First-principles data

CdSb-type zinc monoantimonide | HSE06 hybrid DFT | calculated band gap: 0.62 eV [experiment: band gap 0.56 eV]